{"formula": "Rb2Zn3O4", "sg": "C2/c", "case": "neutral native Zn interstitial, cell size N_atoms = 36", "xc": "RS-DDH", "theoretical largest eigenvalue gap in the neighborhood of the Fermi level [eV]": 3.779, "theoretical highest occupied to lowest unoccupied eigenvalue gap [eV]": 3.779}
{"formula": "Ca2Ga2O5", "sg": "Ima2", "xc": "r2SCAN meta-GGA", "formation energy [eV atom⁻¹]": -2.66}
{"formula": "Ta2Cr2O11", "sg": "R-3m", "xc": "rVV10", "remark": "doubtful", "directional harmonic mean hole mass ⟨1/mh*⟩⁻¹ [m0]": 2.098}
{"formula": "CdSn7O8", "sg": "Pmm2", "xc": "DFT-LDA", "density of states within about 0.4 eV of the Fermi energy [states/eV per atom]": 0.113}
{"formula": "AgCu2", "sg": "I4/mmm", "case": "neutral Ag vacancy, 27-atom cell", "xc": "BEEF-vdW", "density of states within about 0.4 eV of the Fermi energy [states/eV per atom]": 0.291}
{"formula": "La5CSe4", "sg": "I4", "case": "Te on the Se site, 1 out of 12", "xc": "rev-vdW-DF2", "remark": "doubtful: it includes the strain energy of another functional's geometry", "substitutional energy [eV]": 1.14}
{"formula": "Hf2ZrTiSe8", "sg": "P3m1", "case": "neutral F interstitial, 36-atom cell", "xc": "rVV10", "density of states within about 0.4 eV of the Fermi energy [states/eV per atom]": 0.280}
{"formula": "MgZr4InC2", "sg": "P-6m2", "case": "neutral Mg-on-Zr antisite (site 2 of 2), 32-atom simulation cell, with respect to the elemental phases", "xc": "DFT (PBEsol)", "energy of formation [eV]": 1.72}
{"formula": "ScTi3As2", "sg": "I4mm", "case": "neutral As-on-Ti antisite (5-fold site), 30-atom simulation cell, with respect to the elemental phases", "xc": "AM05", "remark": "doubtful: it includes the strain energy of another functional's geometry", "energy of formation [eV]": 2.43}
{"formula": "ordered PbSe0.25Te0.75", "sg": "C2/m", "case": "neutral missing Pb atom (site 2 of 5), 48-atom simulation cell, with respect to the elemental phases", "xc": "r2SCAN meta-GGA", "energy of formation [eV]": 2.26}
{"formula": "(100) Y3Fe2B2N3 surface", "sg": "I4/mmm", "case": "3.4 Å slab", "xc": "DFT-LDA", "theoretical Eg [eV]": 0.00}
{"formula": "ordered Hg0.8Zn0.2Se", "sg": "I-4m2", "case": "Ag on the Zn site, 1 out of 5", "xc": "r2SCAN+D4", "remark": "doubtful", "net spin magnetisation per cell [μ_B]": 0.001, "highest spin moment of any atom [μ_B]": 0.000}
{"formula": "(110) rutile MoO2 surface", "case": "6.5 Å slab", "xc": "r2SCAN meta-GGA", "density of states within about 0.2 eV of the Fermi energy [states/eV per atom]": 0.340, "spin polarisation near the Fermi level [%]": 99.45, "highest spin moment of any atom [μ_B]": 1.335}
{"formula": "(100) AgTlI2 surface", "sg": "I4/mcm", "case": "12.3 Å slab", "xc": "HSE06 hybrid DFT", "theoretical Eg [eV]": 2.27}
{"formula": "ZnO", "sg": "Pbca", "case": "(100) surface, 8.2 Å film", "xc": "vdW-DF2", "EA [eV]": 4.72, "experimental value": "ZnO (P63mc): electron affinity = 4.3 eV"}
{"formula": "Sr2Sb", "sg": "I4/mmm", "case": "Ga on the Sb site, 1 out of 10", "xc": "HSE06+SOC", "net spin magnetisation per cell [μ_B]": 1.995, "highest spin moment of any atom [μ_B]": 0.199, "maximum absolute local orbital moment [μ_B]": 0.001}
{"formula": "LiScPdSn", "sg": "F-43m", "xc": "PET-OMAD-S (machine-learned potential)", "bulk elastic modulus [GPa]": 93}
{"formula": "Sr4Sb2N", "sg": "I4/mmm", "case": "(100) surface, 7.5 Å film", "xc": "r2SCAN+SOC", "density of states within about 0.2 eV of the Fermi energy [states/eV per atom]": 0.629}
{"formula": "Co2Ni3Cu2", "sg": "Cm", "xc": "HSE06 hybrid DFT", "remark": "doubtful", "formation energy [eV atom⁻¹]": -0.04}
{"formula": "(010) Zn3STe2 surface", "sg": "Imm2", "case": "12.4 Å slab", "xc": "r2SCAN+SOC", "remark": "doubtful: it includes the strain energy of another functional's geometry", "γ_surf [J/m2]": 0.30}
{"formula": "CdAt2", "sg": "R-3m", "case": "freestanding sheet, 2-layer stack", "xc": "rVV10", "cleaving energy [J/m2]": 0.31}
{"formula": "LaAg2SnGe", "sg": "I4mm", "xc": "PET-OMAD-S (machine-learned potential)", "average volume per atom [A^3/atom]": 22.0}
{"formula": "HfV2O7", "sg": "Pa-3", "case": "Pb substituting for V, 1 in 8", "xc": "DFT (PBEsol)", "net spin magnetisation per cell [μ_B]": 1, "highest spin moment of any atom [μ_B]": 0.077}
{"formula": "(100) AgPS surface", "sg": "Pnma", "case": "17.7 Å slab", "xc": "HSE06 hybrid DFT", "γ_surf [J/m2]": 0.19}
{"formula": "Sc8S4AsSe7", "sg": "C2", "case": "dopants on nearby sites", "xc": "r2SCAN meta-GGA", "pair interaction energy (negative = attractive) [eV]": -1.219}
{"formula": "TiCo2Pt", "sg": "P4/mmm", "xc": "EAM (force field)", "C44 [GPa]": 100.5, "polycrystalline Poisson's ratio ν (Hill average)": 0.356}
{"formula": "(110) FeZn surface", "sg": "P4/mmm", "case": "8.9 Å slab", "xc": "HSE06 hybrid DFT", "remark": "doubtful: it includes the strain energy of another functional's geometry", "γ_surf [J/m2]": 1.53}
{"formula": "H6CdI2C2N2O2", "sg": "P-1", "case": "Ge substituting for C, 1 in 4", "xc": "DD-r2SCANH", "theoretical largest eigenvalue gap in the neighborhood of the Fermi level [eV]": 5.512, "theoretical highest occupied to lowest unoccupied eigenvalue gap [eV]": 5.512}
{"formula": "RuRhPtAl3", "sg": "Amm2", "case": "neutral Al vacancy (next to 6 Al, 2 Pt, 2 Rh and 4 Ru), 24-atom cell, from the pure elements", "xc": "r2SCAN meta-GGA", "energy of formation [eV]": 3.20}
{"formula": "ScZrIn", "case": "(100) film, about 8 Å thick, with Tl for the outermost In", "xc": "HISS+SOC", "work function [eV]": 3.10}
{"formula": "MgLiCuSiSTe3", "sg": "P1", "xc": "DFT-LDA", "directional harmonic mean hole mass ⟨1/mh*⟩⁻¹ [m0]": 0.381, "ΔE_mix vs. Cm MgCu2SiSTe3 and Cm MgLi2SiSTe3 [meV per atom]": 0.365}
{"formula": "Sc9Bi3CN2", "sg": "P-3m1", "xc": "PET-OMat-S (machine-learned potential)", "shear modulus (VRH average) [GPa]": 47.09, "E_Hill [GPa]": 120.8, "maximum zone-centre phonon frequency ω_max of the modelled cell [cm^-1]": 472.1, "ΔE_mix vs. Pm-3m Sc3BiN and Pm-3m Sc3BiC [meV per atom]": -3.378, "polycrystalline Poisson's ratio ν (Hill average)": 0.283, "vL (polycrystal) [km s⁻¹]": 4.937}